Computed values

Y2CuGa, (110) film, about 7 Å thick
functional: LDA
density of states within about 0.2 eV of the Fermi level: 0.760 states/eV per atom

HfTa2Se6 (hafnium tantalum selenide) [C2/m], sheet, 1L
functional: r²SCAN+D3(BJ)
density of states within about 0.2 eV of the Fermi level: 0.503 states/eV per atom

MnAu2Ag6 intermetallic [C2/m], (001) surface plane, t_film = 6.0 Å
functional: PBEsol
remark: doubtful
density of states within about 0.2 eV of the Fermi level: 0.436 states/eV per atom
spin polarisation near the Fermi level: -27.18 %

AuZnGe (gold zinc germanide) [F-43m], (110) surface plane, t_film = 8.6 Å
functional: r²SCAN+SOC
remark: doubtful
density of states within about 0.2 eV of the Fermi level: 0.377 states/eV per atom

PtNiCu6 intermetallic [C2/m], (010) surface plane, t_film = 9.1 Å
functional: r²SCAN
remark: doubtful
density of states within about 0.2 eV of the Fermi level: 0.483 states/eV per atom

PtSi (platinum silicide), (101) film, approximately 8 Å thick
functional: optB86b-vdW
density of states within about 0.2 eV of the Fermi level: 0.472 states/eV per atom

IrCo4Ni2 intermetallic [R3m]
functional: PBEsol
density of states within about 0.2 eV of the Fermi level: 1.219 states/eV per atom
spin polarisation near the Fermi level: -41.19 %
largest spin moment on one atom: 1.724 μB

TiVCrMn intermetallic [F-43m]
functional: r²SCAN-L
density of states within about 0.2 eV of the Fermi level: 1.144 states/eV per atom
mean Fermi velocity: 3.680 10⁵ m/s

MoAl4 [I4/m], (100) surface, 16.4 Å film
functional: TM
density of states within about 0.2 eV of the Fermi level: 0.534 states/eV per atom

BaPt4Al4 intermetallic, (101) film, thickness t ≈ 8 Å (ordered-cell indices), Zn substitution at the outermost Al sites
functional: PBEsol
remark: doubtful
density of states within about 0.2 eV of the Fermi level: 0.506 states/eV per atom

HfZrCTe [P-3m1], (11-20) surface, 3.5 Å film
functional: r²SCAN
density of states within about 0.2 eV of the Fermi level: 0.779 states/eV per atom

ScPtAgZn intermetallic [F-43m]
functional: PBEsol
density of states within about 0.2 eV of the Fermi level: 0.490 states/eV per atom
mean Fermi velocity: 6.520 10⁵ m/s
shear modulus (Hill average): 29.29 GPa
Young's modulus (Hill average): 81.94 GPa
elastic constant C11: 148.7 GPa
elastic constant C12: 127.8 GPa

RuIr intermetallic [P-6m2]
functional: rev-vdW-DF2
density of states within about 0.2 eV of the Fermi level: 0.884 states/eV per atom

Zr4CoPt [P4/mcc], (101) surface, 4.1 Å film
functional: r²SCAN
density of states within about 0.2 eV of the Fermi level: 1.218 states/eV per atom

Mg4Pt2Ag intermetallic [R-3m], (10-11) surface plane, t_film = 11.5 Å
functional: LDA
remark: doubtful
density of states within about 0.2 eV of the Fermi level: 0.344 states/eV per atom

AuSb2S2 [P21/m]
functional: MS-B86bl
density of states within about 0.2 eV of the Fermi level: 0.181 states/eV per atom

Y3Pt2Ni intermetallic [P2_1/m], (100) surface plane, t_film = 10.9 Å
functional: r²SCAN
density of states within about 0.2 eV of the Fermi level: 0.685 states/eV per atom

Ag3Cu intermetallic [P4/mmm], (110) surface plane, t_film = 6.0 Å
functional: HSE03
remark: doubtful
density of states within about 0.2 eV of the Fermi level: 0.366 states/eV per atom

SrCoZnP (strontium cobalt zinc phosphide) [P4/nmm]
functional: HSE06
density of states within about 0.2 eV of the Fermi level: 0.371 states/eV per atom
spin polarisation near the Fermi level: 20.81 %
largest spin moment on one atom: 0.654 μB

WRuNiSi3 (tungsten ruthenium nickel silicide) [R3m], (11-20) surface plane, t_film = 3.9 Å
functional: r²SCAN
density of states within about 0.2 eV of the Fermi level: 0.617 states/eV per atom

Be6NiZn [R-3m]
functional: PBEsol
density of states within about 0.2 eV of the Fermi level: 0.194 states/eV per atom
shear modulus (Hill average): 79.49 GPa
Young's modulus (Hill average): 200.5 GPa
elastic constant C11: 310.6 GPa
elastic constant C12: 76.47 GPa
elastic constant C13: 39.30 GPa

DyAl3 [Pm-3m], (111) surface, 9.7 Å film
functional: PBEsol
density of states within about 0.2 eV of the Fermi level: 2.020 states/eV per atom
spin polarisation near the Fermi level: -71.44 %
largest spin moment on one atom: 4.779 μB

Y4RuCu3 intermetallic, (110) film, about 7 Å thick, with manganese in place of the outermost copper
functional: r²SCAN
density of states within about 0.2 eV of the Fermi level: 0.812 states/eV per atom
spin polarisation near the Fermi level: -8.58 %
largest spin moment on one atom: 4.318 μB

ordered AlAs0.5Sb0.5 [R-3m], (010) surface plane, t_film = 3.8 Å
functional: optB88-vdW
remark: doubtful
density of states within about 0.2 eV of the Fermi level: 0.178 states/eV per atom